First-principles data

Within DFT (PBEsol), MnPd2In (I4/mmm) is found to have an electronic density of states near the Fermi level (within about 0.2 eV) of 0.382 states/eV per atom, an average Fermi velocity of 5.321 10⁵ m/s, an electron spin polarization in an energy window around E$_F$ of -18.09 %, a largest single-site spin moment (m$_{max}$) of 3.766 Bohr magnetons, a magnetocrystalline anisotropy K per atom (K > 0 for an easy axis) of -0.156 meV per atom and a magnetocrystalline anisotropy energy density (positive for an easy axis) of -1.610 MJ/m³. In experiments on MnPd2In (phase not stated), the ordered moment is 4.3 μB (for Mn, disordered, neutron diffraction). Ba$_2$Zn$_2$GeSn (P-6m2) (uniaxial [0001] strain of -3%) was studied in DFT (PBEsol), where its mean atomic volume equals 28.3 Å^3/atom. SiGe$_3$C (Imm2) was studied in DFT (r2SCAN), where its crystallographic density D$_x$ equals 4.907 g/cm³, its avg. NN distance r$_{NN}$ equals 2.139 Å, its lattice constant a equals 3.655 Å, its cell length b equals 18.61 Å, its c-axis lattice parameter equals 5.132 Å and its average Si-site bond length (8 nearest neighbors) equals 3.014 Å. Within GW (G₀W₀@r2SCAN), Pb$_3$GeSe$_4$ (I4/mmm) is found to have an energy at which optical absorption first reaches 10 per micrometre of 1.612 eV, a R at 589 nm of 51.02 %, a RI at 589 nm of 5.572, an optical extinction coefficient at a wavelength of 589 nm of 1.520, a RI at 193 nm of 0.748 and an optical extinction coefficient at a wavelength of 193 nm of 1.666. Within BEEF-vdW, AgAu5In4Sb4 (P-1) (at 1.5 GPa) is found to have an electronic density of states near the Fermi level (within about 0.4 eV) of 0.389 states/eV per atom. Within r2SCAN+D3(BJ), Zr$_2$SnS$_2$Se$_4$ (P3m1) (cell parameters taken from Zr$_2$TiS$_2$Se$_4$) is found to have an avg. NN distance r$_{NN}$ of 2.629 Å and an average Sn-site bond length (6 nearest neighbors) of 2.666 Å. Within v2-sregTM, Fe$_5$Sn (P-3m1) (-3% equibiaxial strain in (0001)) is found to have a computed electronic band gap of 0.00 eV. rhombohedral KNbO$_3$ (R3m) (-3% equibiaxial strain in (11-20)) was studied in WC, where its m$_h$* (harmonic average over directions) equals 1.429 mₑ, its energy difference ΔE with respect to the unstrained lattice equals 23.82 meV per atom and its average in-plane stress (tensile positive) equals -11.02 GPa.